Calculated properties

Compound  Space group  Method  Result
ZnLiRbO2  #156  r²SCAN  m_e* 0.32 m_0
PdO2F  #20  r²SCAN  mean density of states in a window of roughly ±0.2 eV centred on E_F 0.460 states/eV per atom
CaAl2SiSn  P3m1  PBEsol  formation energy per atom -0.3 eV/atom
Sn3Ge2Si3  #8  PBEsol  volume 26 Å³ per atom